Calculated properties

Q: What does HSE06 ΔSCF on r²SCAN+rVV10 geometries give for a Cl atom (bonded to Al, and to Hf of the surface) of intact adsorbed AlMeCl2 on hydroxylated monoclinic HfO$_{2}$ ($\bar{1}$11) facet with 2.3 terminal OH and 2.3 μ-OH groups per nm² (0.76 nm⁻² coverage) (remark: not checked against measurements; a bond of the surface opens)?
A: The core-level Cl 2p3/2 binding-energy shift (relative to Cl bonded to Al in gaseous AlMeCl2) is -2.14 eV.